## Ge(100)-(2×1), with one OH and one H on each dimer, and every OH on the same side of the row, W atom (in F5W; bonded to 5 F, and to O of the surface) of the adsorbed product of the step O-H* + WF6 → O-WF5* + HF, coverage 0.78 per nm²
r2SCAN+rVV10 results
remark: the product may have lower forms
distance from W to its nearest bonded F neighbour: 1.84 Å
maximum bond distance r<sub>max</sub>(W–F): 1.89 Å
W–O bond length to the surface: 1.80 Å
height along the surface normal, measured from the adsorbate-free slab's topmost heavy atom: 1.0 Å

## fluorinated wurtzite ZnO(10-10) with 11.9 F per nm², W atom (in F6W; bonded to 6 F, and to O of the surface) of reacted WF6 (split into F5W (on O and Zn) and F (on Zn)), surface coverage 0.75 nm⁻²
r2SCAN+rVV10 results
remark: the surface is metastable, as it has a lower form; other products may be lower
distance from W to its nearest bonded F neighbour: 1.84 Å
maximum bond distance r<sub>max</sub>(W–F): 2.45 Å
W–O bond length to the surface: 1.73 Å
height along the surface normal, measured from the adsorbate-free slab's topmost heavy atom: 0.5 Å